Computed values

heavily Mo-doped ZnO (P6₃mc) at a doping level of 5.9×10²⁰ cm⁻³ (1.39% of Zn replaced), neutral dopant in a 3m configuration, repeated periodically, cell clamped at the dopant-free r2SCAN lattice by r2SCAN meta-GGA (remark: not checked against measurements) -> average bond length around Mo 1.953 angstrom, distance from Mo to its closest neighboring atom 1.922 angstrom, longest Mo nearest-neighbor bond length 2.047 angstrom, Mo off-center displacement 0.36 angstrom, total magnetic moment per dopant 2.03 Bohr magnetons, average nearest-neighbor distance of the replaced atom in the undoped crystal 1.973 angstrom